| Formula | Case | Method | Remark | 0 K thermochemical threshold energy [eV] |
|---|---|---|---|---|
| gas-phase dissociative ionization e⁻ + BF3(py) → BF2(py)⁺ + F + 2 e⁻ | py: pyridine | r2SCAN-D4//ωB97X-D3(BJ) | not checked against measurements | 11.73 |